{"compound": "clean Ru(0001)", "system": "surface Ru atom (bonded to 9 Ru, and to O of the adsorbate; level with the adsorbate-free surface's top heavy atom) beside reacted MoOCl4 (split into ClMoO (on Ru) and 3 × Cl (on Ru)), θ = 0.99 nm⁻²", "method": "r²SCAN ΔSCF on r²SCAN+rVV10 geometries", "remark": "its lab check passed, but had no case like this; other products may be lower", "core-level Ru 3d5/2 binding energy (from the Fermi level, calibrated to one measured line) [eV]": 279.93, "core-level Ru 3d5/2 binding-energy shift (relative to the substrate's own line) [eV]": -0.06, "initial-state part of the Ru 3d5/2 shift (relative to the substrate's own line) [eV]": -0.01, "final-state (screening) part of the Ru 3d5/2 shift (relative to the substrate's own line) [eV]": -0.05}
{"compound": "pristine α-Al₂O₃(0001)", "system": "ordered monolayer of the thiol C2H6S (R-SH → RS* + H*, R = ethyl, H* on a surface anion)", "method": "BEEF-vdW on rev-vdW-DF2 geometries", "remark": "not checked against measurements; a small difference, which magnifies errors", "reaction energy per added molecule (on going from 2.56 to 3.41 per nm², negative if favourable) [eV]": -1.2, "reaction energy per added molecule (on going from 3.41 to 5.11 per nm², negative if favourable) [eV]": -1.3}
{"compound": "AgCl(100)", "system": "reaction Ag* + Cl* + CF3COOH(g) → Ag vacancy + Ag(CF3COO)(g) + HCl(g) at a top Ag atom (originally bonded to 4 Cl), 1.81 nm² cell", "method": "RPBE//r²SCAN+rVV10", "remark": "r2SCAN+rVV10 missed its lab check on which materials etch; the whole slab distorted, so it may not be the real surface", "overall reaction energy per atom removed [eV]": 1.48}
{"compound": "amorphous Si4O5N2", "system": "one H2O molecule, at one cell's bottleneck, in a ring of 6 Si, 1 N and 5 O atoms, centred 1.91 Å from the nearest atom of the undisturbed glass, closest contact H to O 1.88 Å", "method": "transition-state theory on r²SCAN+rVV10", "remark": "not checked against measurements; a learned potential made the glass; may hold only below about 10^2 Pa; for the intact gas, which may also react with the glass; uncertain by an order of magnitude or more; a real film may be far more permeable", "log10 of the permeability in mol/(m s Pa) (that cell's, dilute gas, 25 °C)": -28.3}